Calculated properties

With DFT (r2SCAN), we obtain for a Zn atom (bonded to 4 O; 2.38 Å from the defect) at interstitial H (charge -1; as a hydroxyl; nearest metals Zn at 2.4 Å, Zn at 2.5 Å, Ga at 2.5 Å, Zn at 2.9 Å and Zn at 3.1 Å) in a-InGaZnO$_{4}$ obtained at a quenching rate of 270 K ps⁻¹ (remark: such values missed their lab check; a learned potential made the glass; metals trap two of the electrons, and in HSE06 such forms are almost never as stable as charge +1) a ⁶⁷Zn C_Q of -19.5 MHz and an asymmetry η$_{Q}$ of the quadrupole coupling tensor of 0.54.
With LAK on r2SCAN geometries, we obtain for a Zn atom (bonded to 4 O; 2.39 Å from the defect) at interstitial H (charge -1; as a hydroxyl; nearest metals Zn at 2.4 Å, Zn at 2.4 Å, In at 2.5 Å, In at 2.6 Å and Zn at 3.4 Å) in a-InZnO (In:Zn = 1:3) (remark: such values missed their lab check; a learned potential made the glass; it may ionize in a larger cell; metals trap two of the electrons, and in HSE06 such forms are almost never as stable as charge +1) a ⁶⁷Zn C_Q of 11.1 MHz.
Calculations on a Zn atom (bonded to 4 O; 2.19 Å from the defect) at an O vacancy holding one H (charge +1; as H on metal; the missing O was bonded to 2 Ga and 1 Zn; nearest metals Ga at 1.8 Å, Zn at 2.2 Å, Ga at 2.8 Å, Ga at 3.1 Å and Ga at 3.3 Å) in a-GaZnO (Ga:Zn = 2:1) with DFT (r2SCAN) (remark: such values missed their lab check; a learned potential made the glass) yield a ⁶⁷Zn C_Q of -27.2 MHz and an asymmetry η$_{Q}$ of the quadrupole coupling tensor of 0.32.
With HSE06 on r2SCAN geometries, we obtain for a Zn atom (bonded to 4 O; 3.55 Å from the defect) at an O vacancy holding one H (charge +1; as H on metal; the missing O was bonded to 1 In, 1 Ga and 1 Zn; nearest metals Ga at 1.8 Å, In at 2.1 Å, Zn at 2.5 Å, Ga at 2.8 Å and Zn at 3.4 Å) in amorphous In-Ga-Zn oxide (In:Ga:Zn = 1:2:1) (remark: such values missed their lab check; a learned potential made the glass) a ⁶⁷Zn C_Q of 29.3 MHz.
With DFT (r2SCAN), we obtain for a Zn atom (bonded to 4 O; 3.08 Å from the defect) at interstitial H (charge -1; as a hydroxyl; nearest metals Zn at 2.4 Å, In at 2.6 Å, In at 2.8 Å, In at 2.9 Å and In at 3.1 Å) in amorphous mixed oxide of indium, gallium and zinc in the atomic proportions 5:1:6 (remark: such values missed their lab check; a learned potential made the glass; metals trap two of the electrons, and in HSE06 such forms are almost never as stable as charge +1; includes a lasting rearrangement of the glass) a ⁶⁷Zn C_Q of -14.0 MHz and an asymmetry η$_{Q}$ of the quadrupole coupling tensor of 0.22.
With HSE06 on r2SCAN geometries, we obtain for a Zn atom (bonded to 4 O; 3.73 Å from the defect) at an O vacancy (charge +2; the missing O was bonded to 4 Zn; nearest metals Zn at 2.3 Å, Zn at 2.7 Å, Zn at 2.8 Å, Zn at 3.4 Å and Zn at 3.7 Å) in a-GaZnO (Ga:Zn = 1:5) (remark: such values missed their lab check; a learned potential made the glass) a ⁶⁷Zn C_Q of 20.6 MHz.
With r2SCAN with semicore states, we obtain for a Zn atom (bonded to 4 O at 1.89 to 2.46 Å) in amorphous Ga-Zn oxide (Ga:Zn = 1:1) (defect-free, quenched sample 1) (remark: such values missed their lab check; a learned potential made the glass) a ⁶⁷Zn C_Q of 44.8 MHz.
Calculations on a Zn atom (bonded to 4 O; 3.99 Å from the defect) at interstitial H (charge -1; as a hydroxyl; nearest metals Ga at 2.4 Å, In at 2.8 Å, In at 2.9 Å, In at 3.1 Å and Ga at 3.1 Å) in amorphous mixed oxide of indium, gallium and zinc in the atomic proportions 3:2:1 with LAK on r2SCAN geometries (remark: such values missed their lab check; a learned potential made the glass; metals trap two of the electrons, and in HSE06 such forms are almost never as stable as charge +1; includes a lasting rearrangement of the glass) yield a ⁶⁷Zn C_Q of 25.9 MHz.
With DFT (r2SCAN), we obtain for a Zn atom (bonded to 5 O; 3.52 Å from the defect) at an O vacancy holding one H (charge +1; as H on metal; the missing O was bonded to 1 In, 1 Ga and 1 Zn; nearest metals In at 1.8 Å, Zn at 2.5 Å, Ga at 2.6 Å, In at 3.2 Å and Zn at 3.4 Å) in amorphous mixed oxide of indium, gallium and zinc in the atomic proportions 1:1:4 (remark: such values missed their lab check; a learned potential made the glass; the sign means little, as η is near 1) a ⁶⁷Zn C_Q of 22.8 MHz and an asymmetry η$_{Q}$ of the quadrupole coupling tensor of 0.95.
Calculations on a Zn atom (bonded to 4 O; 3.60 Å from the defect) at an O vacancy holding one H (charge +1; as H on metal; the missing O was bonded to 3 In and 1 Zn; nearest metals Zn at 1.9 Å, In at 2.2 Å, In at 2.4 Å, In at 2.6 Å and In at 3.5 Å) in amorphous In-Ga-Zn oxide (In:Ga:Zn = 2:1:1) with LAK on r2SCAN geometries (remark: such values missed their lab check; a learned potential made the glass) yield a ⁶⁷Zn C_Q of 24.5 MHz.
Calculations on a Zn atom (bonded to 3 O; 3.29 Å from the defect) at interstitial H (charge -1; as H on metal; nearest metals In at 1.8 Å, In at 2.5 Å, In at 2.9 Å, In at 3.2 Å and Zn at 3.3 Å) in amorphous mixed oxide of indium, gallium and zinc in the atomic proportions 2:1:3 with DFT (r2SCAN) (remark: such values missed their lab check; a learned potential made the glass; usually not the lowest form at this charge) yield a ⁶⁷Zn C_Q of 48.8 MHz and an asymmetry η$_{Q}$ of the quadrupole coupling tensor of 0.71.
With HSE06 on r2SCAN geometries, we obtain for a Zn atom (bonded to 4 O; 3.30 Å from the defect) at an O vacancy holding one H (charge +1; as H on metal; the missing O was bonded to 2 Ga and 1 Zn; nearest metals Ga at 1.7 Å, Zn at 2.9 Å, Ga at 3.0 Å, Zn at 3.4 Å and Zn at 3.4 Å) in a-GaZnO (Ga:Zn = 1:2) (remark: such values missed their lab check; a learned potential made the glass) a ⁶⁷Zn C_Q of 37.2 MHz.
Calculations on a Zn atom (bonded to 4 O; 3.70 Å from the defect) at interstitial H (charge -1; as a hydroxyl; nearest metals Zn at 2.2 Å, Zn at 2.4 Å, In at 2.6 Å, In at 2.6 Å and In at 2.7 Å) in a-InZnO (In:Zn = 1:1) with DFT (r2SCAN) (remark: such values missed their lab check; a learned potential made the glass; metals trap two of the electrons, and in HSE06 such forms are almost never as stable as charge +1; includes a lasting rearrangement of the glass) yield a ⁶⁷Zn C_Q of 11.7 MHz and an asymmetry η$_{Q}$ of the quadrupole coupling tensor of 0.66.
With DFT (r2SCAN), we obtain for a Zn atom (bonded to 4 O at 1.91 to 2.06 Å) in amorphous In-Ga-Zn oxide (In:Ga:Zn = 4:2:3) (defect-free, quenched sample 3) (remark: such values missed their lab check; a learned potential made the glass) a ⁶⁷Zn C_Q of -17.5 MHz and an asymmetry η$_{Q}$ of the quadrupole coupling tensor of 0.57.
With DFT (r2SCAN), we obtain for a Zn atom (bonded to 5 O; 3.76 Å from the defect) at an O vacancy (charge +2; the missing O was bonded to 4 Zn; nearest metals Zn at 1.9 Å, Zn at 2.0 Å, Zn at 2.1 Å, Zn at 2.5 Å and Zn at 2.9 Å) in a-InZnO (In:Zn = 1:5) (remark: such values missed their lab check; a learned potential made the glass) a ⁶⁷Zn C_Q of 13.2 MHz and an asymmetry η$_{Q}$ of the quadrupole coupling tensor of 0.59.
Calculations on a Zn atom (bonded to 4 O; 2.18 Å from the defect) at interstitial H (charge +1; as a hydroxyl; nearest metals Zn at 2.2 Å, Ga at 2.5 Å, In at 2.6 Å, In at 2.9 Å and In at 2.9 Å) in amorphous mixed oxide of indium, gallium and zinc in the atomic proportions 3:1:2 with HSE06 on r2SCAN geometries (remark: such values missed their lab check; a learned potential made the glass) yield a ⁶⁷Zn C_Q of -17.5 MHz.